Computed values

non-spin-polarized r2SCAN+rVV10//rev-vdW-DF2 in VASP gives the reaction SiF3I* → SiF3* + I* on NbSi2(10-12) (remark: the same calculation in rev-vdW-DF2 missed its lab check; these minima needn't be the lowest) a forward reaction barrier relative to the local minimum directly before the TS of 0.175 eV and a reverse reaction barrier, E_b,rev, from the minimum reached by downhill relaxation from the TS to the product side of 1.431 eV.
non-spin-polarized r2SCAN+rVV10//rev-vdW-DF2 gives the reaction AlH2(Me-amd)* → AlH(Me-amd)* + H* on Ir(111) (Me-amd: N,N'-dimethylacetamidinate) (remark: the same calculation in rev-vdW-DF2 missed its lab check; these minima needn't be the lowest) a forward reaction barrier relative to the local minimum directly before the TS of 0.134 eV and a reverse reaction barrier, E_b,rev, from the minimum reached by downhill relaxation from the TS to the product side of 0.000 eV.
non-spin-polarized r2SCAN+rVV10//rev-vdW-DF2 in VASP gives the CHNH2_ad → NH2_ad + CH_ad step on the Mo3Si(110) slab (remark: the same calculation in rev-vdW-DF2 missed its lab check; these minima needn't be the lowest) a forward reaction barrier relative to the local minimum directly before the TS of 0.199 eV and a reverse reaction barrier, E_b,rev, from the minimum reached by downhill relaxation from the TS to the product side of 1.650 eV.
non-spin-polarized r2SCAN+rVV10//rev-vdW-DF2 in VASP gives the reaction CH3N* → CH2N* + H* on TiSi(210) (remark: the same calculation in rev-vdW-DF2 missed its lab check; these minima needn't be the lowest) a forward reaction barrier relative to the local minimum directly before the TS of 0.790 eV and a reverse reaction barrier, E_b,rev, from the minimum reached by downhill relaxation from the TS to the product side of 0.143 eV.
non-spin-polarized r2SCAN+rVV10//rev-vdW-DF2 gives CH2CHCH2* + O* → CH2CCH2* + OH* on Cu(111) (remark: the same calculation in rev-vdW-DF2 missed its lab check; these minima needn't be the lowest) a forward reaction barrier relative to the local minimum directly before the TS of 1.218 eV and a reverse reaction barrier, E_b,rev, from the minimum reached by downhill relaxation from the TS to the product side of 0.596 eV.
non-spin-polarized r2SCAN+rVV10//rev-vdW-DF2 in VASP gives the reaction cyclo[C(CH3)CH2CH2CH2CH2]* → cyclo[C(CH3)CH2CH2CH2CH]* + H* on Al3Sc(111) (remark: the same calculation in rev-vdW-DF2 missed its lab check; these minima needn't be the lowest) a forward reaction barrier relative to the local minimum directly before the TS of 0.557 eV and a reverse reaction barrier, E_b,rev, from the minimum reached by downhill relaxation from the TS to the product side of 0.686 eV.
non-spin-polarized r2SCAN+rVV10//rev-vdW-DF2 in VASP gives the reaction SiH3Cl* → SiH2Cl* + H* on tetragonal WSi2(112) (remark: the same calculation in rev-vdW-DF2 missed its lab check; these minima needn't be the lowest) a forward reaction barrier relative to the local minimum directly before the TS of 0.256 eV and a reverse reaction barrier, E_b,rev, from the minimum reached by downhill relaxation from the TS to the product side of 0.821 eV.
non-spin-polarized r2SCAN+rVV10//rev-vdW-DF2 in VASP predicts that the reaction CHCHCHC* → CCHCHC* + H* on IrAl(110) (remark: the same calculation in rev-vdW-DF2 missed its lab check; these minima needn't be the lowest) has a forward reaction barrier relative to the local minimum directly before the TS of 0.273 eV and a reverse reaction barrier, E_b,rev, from the minimum reached by downhill relaxation from the TS to the product side of 0.464 eV.